DFT results

LAK predicts that LaScRhSi2 [I-4m2, #119] has a DOS near E_F (about ±0.2 eV) of 0.465 states/eV per atom.

v2-sregTM predicts that ZnSnAs2 [R3m, #160] has a DOS near E_F (about ±0.2 eV) of 0.043 states/eV per atom.

DFT (r2SCAN) gives BaCaAuGa [R3m, #160] (on the lattice of BaCaIrGa) a DOS near E_F (about ±0.2 eV) of 0.792 states/eV per atom, a direction-averaged Drude plasma frequency of 2.843 eV, an ω_p (basal plane) of 3.132 eV, a Drude plasma energy ħω_p along the c axis of 2.152 eV, a mean ρ_0 × λ over crystal directions of 24.89 10⁻¹⁶ Ω m² and a product of resistivity and electron mean free path in the ab plane of 23.72 10⁻¹⁶ Ω m².

r2SCAN+rVV10 gives WMnFeAl [F-43m, #216] (+2% biaxial strain in the (001) plane) a DOS near E_F (about ±0.2 eV) of 0.151 states/eV per atom, an average band velocity magnitude at E_F of 2.125 10⁵ m/s, an E_strain of 15.85 meV per atom and a half-trace of the in-plane stress tensor (compression negative) of 10.12 GPa.

DFT (PBEsol) gives Ni2B [C2/m, #12] a DOS near E_F (about ±0.2 eV) of 0.464 states/eV per atom, a shear modulus (VRH average) of 100.4 GPa, an isotropic Young's modulus in the Voigt–Reuss–Hill (VRH) scheme of 267.1 GPa, a ν_H of 0.330, a polycrystalline longitudinal sound velocity of 6.955 km/s and a transverse acoustic velocity v_T in polycrystalline form of 3.505 km/s.

DFT (PBEsol) predicts that Pt2B [P63/mmc] (+1.5% biaxial strain in the (0001) plane) has a DOS near E_F (about ±0.2 eV) of 0.575 states/eV per atom, an E_strain of 6.296 meV per atom and a half-trace of the in-plane stress tensor (compression negative) of 5.038 GPa.

r2SCAN+SOC predicts that ordered V2CS0.5Se0.5 [P-6m2, #187] (on the lattice of Ti4C2SSe) has a DOS near E_F (about ±0.2 eV) of 0.729 states/eV per atom.

hybrid DFT (HSE06) gives ordered Hf0.5Zr0.5GeAs [P4mm, #99] a DOS near E_F (about ±0.2 eV) of 0.270 states/eV per atom, a shear modulus (VRH average) of 73.80 GPa, an isotropic Young's modulus in the Voigt–Reuss–Hill (VRH) scheme of 184.1 GPa, an elastic modulus C11 of 220.7 GPa, an elastic modulus C12 of 77.36 GPa and an elastic modulus C13 of 62.71 GPa.

AM05 predicts that VTiCN [R3m] has a DOS near E_F (about ±0.2 eV) of 0.409 states/eV per atom and an average band velocity magnitude at E_F of 4.391 10⁵ m/s.

HSEsol gives L12-ordered AgCu3 (remark: doubtful) a DOS near E_F (about ±0.2 eV) of 0.288 states/eV per atom and an average band velocity magnitude at E_F of 10.59 10⁵ m/s.

optB86b-vdW gives AgNi2VS4 [P-42m, #111] (-1.2% uniaxial strain along [110]) a DOS near E_F (about ±0.2 eV) of 0.795 states/eV per atom, a near-E_F spin polarization of -50.64 % and a maximum local spin moment of 0.532 μ_B.

DFT (PBEsol) predicts that BaAu3B2 [P6/mmm, #191] has a DOS near E_F (about ±0.2 eV) of 0.374 states/eV per atom, a shear modulus (VRH average) of 53.53 GPa, an isotropic Young's modulus in the Voigt–Reuss–Hill (VRH) scheme of 142.2 GPa, an elastic modulus C11 of 202.0 GPa, an elastic modulus C12 of 104.2 GPa and an elastic modulus C13 of 103.2 GPa.

DFT (r2SCAN) gives Rb [I4/mmm, #139] a DOS near E_F (about ±0.2 eV) of 0.823 states/eV per atom, an average band velocity magnitude at E_F of 8.234 10⁵ m/s and an energy relative to bcc of 0.010 meV per atom.

rev-vdW-DF2 predicts that RuB [P-6m2, #187] (+3.6% biaxial strain in the (11-20) plane) has a DOS near E_F (about ±0.2 eV) of 0.303 states/eV per atom, an average band velocity magnitude at E_F of 6.084 10⁵ m/s, an E_strain of 52.64 meV per atom and a half-trace of the in-plane stress tensor (compression negative) of 21.79 GPa.

DFT (PBEsol) predicts that V3N [P6_322, #182] (on the lattice of W3N) has a DOS near E_F (about ±0.2 eV) of 1.046 states/eV per atom.

HSE12 gives antiperovskite Ni3CuN a DOS near E_F (about ±0.2 eV) of 0.397 states/eV per atom.

DFT (r2SCAN) predicts that MgSc2Pd3 [P4/mmm, #123] (+1.2% uniaxial strain along [110]) (remark: doubtful) has a DOS near E_F (about ±0.2 eV) of 0.461 states/eV per atom.

TM gives β-Sn (-3.6% uniaxial strain along [100]) a DOS near E_F (about ±0.2 eV) of 0.448 states/eV per atom, an average band velocity magnitude at E_F of 13.25 10⁵ m/s and a uniaxial stress (tension positive) of -0.686 GPa.

DFT (r2SCAN) predicts that TiAgCu4 [F-43m, #216] has a DOS near E_F (about ±0.2 eV) of 0.655 states/eV per atom.

optB88-vdW gives Fr2ZnF5 [P4/mmm, #123] (+1% uniaxial strain along [110]) (remark: doubtful: the average over energy may be far from the value at the Fermi level itself, and can even change the other way) a DOS near E_F (about ±0.2 eV) of 0.896 states/eV per atom.

HSE12s+SOC gives Y2In2S [R-3m] (+2% biaxial strain in the (0001) plane) a DOS near E_F (about ±0.2 eV) of 0.515 states/eV per atom, an E_strain of 5.536 meV per atom and a half-trace of the in-plane stress tensor (compression negative) of 1.583 GPa.

r2SCAN-L predicts that GaAuBi2 [R3m, #160] (at 1.5 GPa) has a DOS near E_F (about ±0.2 eV) of 0.516 states/eV per atom and an average band velocity magnitude at E_F of 5.849 10⁵ m/s.

vdW-DF-cx predicts that Mn2N [P6_3/mmc, #194] (+3.6% biaxial strain in the (0001) plane, other dimensions held) has a DOS near E_F (about ±0.2 eV) of 0.890 states/eV per atom, an E_strain of 48.52 meV per atom and a half-trace of the in-plane stress tensor (compression negative) of 23.45 GPa.

DFT (PBEsol) predicts that W2B [I4/mcm] has a DOS near E_F (about ±0.2 eV) of 0.578 states/eV per atom.